{"compound": "Cu4Zn2SnGeSeS3Te4", "space_group": "Cm", "method": "DFT (LDA)", "remark": "doubtful: it includes the strain energy of another functional's geometry", "E_mix (ref. Cu4Zn2Sn2SeS3Te4 and Cu4Zn2Ge2SeS3Te4, both Cm) [meV per atom]": 5.187}